DFT results

Formula	Symmetry	Method	Result
MoP₂	#6	PBEsol	volume 16.0 Å³/atom
HgTi₂O	#166	r2SCAN	density 9.15 g/cm³; cohesive energy 4.55 eV/atom; states at Fermi level 0.403 per eV per atom
Al₃Pt₁₇Fe₁₀	#10	r2SCAN	lead of parallel spins over the best other order 39 meV per magnetic atom
CaSnSeS	R3m	HSE06 with spin-orbit coupling	excess of the least direct gap over the band gap by HSE06 with spin-orbit coupling 0.00 eV; narrowing of HSE06's band gap by spin-orbit coupling 0.05 eV